First-principles data

r2SCAN+rVV10 predicts that the reaction Si-H* + Al(OMe)3 → Si-Al(OMe)2* + MeOH (ligand exchange on a hydrogen-ended surface) on H-terminated Si(100)-(2×1) with one H per dimer atom (1.18 nm² cell) (remark: its k-points omit Γ, so the gap may be too wide) has a slab HOMO energy vs. vacuum before reaction of -5.25 eV, an E_LUMO of the slab vs. vacuum (before the step) of -3.56 eV and a slab HOMO energy vs. vacuum after reaction (any gas-phase product removed) of -5.12 eV.
r2SCAN+rVV10 predicts that the etch step (*Ge)GeBr3 + Br2(g) → *GeBr + GeBr4(g) (Br2 breaking the last Ge-Ge back bond) on Ge(111) surface with each topmost Ge atom bonded to one H atom (1.25 nm² cell) (remark: its k-points omit Γ, so the gap may be too wide) has a slab HOMO energy vs. vacuum before the reaction step of -5.29 eV, an energy of the lowest unoccupied state of the initial slab, referenced to vacuum of -3.80 eV, a slab HOMO energy vs. vacuum after reaction, with any gas-phase product removed of -4.98 eV and a vacuum-aligned lowest unoccupied level of the product slab, free of gaseous products of -3.49 eV.
r2SCAN+rVV10 gives the reaction Ga-O-H* + Sn(NMe2)4 → Ga-O-Sn(NMe2)3* + HNMe2 (next cycle's ligand exchange; following O-H* + GaMe3 → O-GaMe2* + CH4 and then O-GaMe2* + H2O → O-GaMe(OH)* + CH4 and then O-GaMe(OH)* + H2O → O-Ga(OH)2* + CH4; the grafted Ga is bonded to one O and one OH of the surface) on low-cristobalite SiO2(101) carrying 4.9 single (Q³) SiOH groups per 100 Å² (1.63 nm² cell) (remark: the starting surface has a lower form) a slab HOMO energy vs. vacuum before reaction of -7.76 eV, an E_LUMO of the slab vs. vacuum (before the step) of -1.70 eV and a change in the slab's outward dipole per supercell on going from the initial surface to the saddle point of 0.88 e Å.
r2SCAN+rVV10 predicts that the reaction N-Zr(NMe2)3* + NH3 + NH3 → N-Zr(NH2)(NMe2)2* + HNMe2 + NH3 (co-reactant's ligand exchange; following N-H* + Zr(NMe2)4 → N-Zr(NMe2)3* + HNMe2; the grafted Zr is bonded to one NH and one NH2 of the surface) on β-Si3N4(0001) surface with 6.0 NH2/nm² and 6.0 NH/nm² (1.50 nm² cell) has a slab HOMO energy vs. vacuum after reaction (any gas-phase product removed) of -4.31 eV, a lowest unoccupied energy level of the product slab with respect to vacuum, without any gaseous by-product of -0.72 eV and a change in slab dipole per cell along the outward normal from before to after the step, once any volatile product has left of 0.46 e Å.
r2SCAN+rVV10 predicts that the reaction F* + H* → HF(g) (recombinative desorption) at two neighbouring top atoms (C-F and C-H) on 4H-SiC(000-1) slab with the remaining surface sites capped by H atoms (0.98 nm² cell) (remark: its k-points omit Γ, so the gap may be too wide) has a slab HOMO energy vs. vacuum before reaction of -4.58 eV, an E_LUMO of the slab vs. vacuum (before the step) of -1.41 eV and a slab HOMO energy vs. vacuum after reaction (any gas-phase product removed) of -4.39 eV.
r2SCAN+rVV10 gives the etch step (*Si)Ge(OH)3 + H2O(g) + H2O(g) → *SiH + Ge(OH)4(g) + H2O(g) (H2O breaking the last Ge-Si back bond, with a second H2O as the proton's relay; once the site has reacted with 2 H2O) on Si0.5Ge0.5(100)-(2×1):H (one H per dimer atom) (at the Ge that starts bonded to O at 1.78, O at 1.79, O at 1.80 and Si at 2.40 Å, whose 2.40 Å bond breaks, 1.22 nm² cell) (remark: its k-points omit Γ, so the gap may be too wide; one random arrangement of the alloy) a slab HOMO energy vs. vacuum before the reaction step of -5.02 eV and an energy of the lowest unoccupied state of the initial slab, referenced to vacuum of -3.20 eV.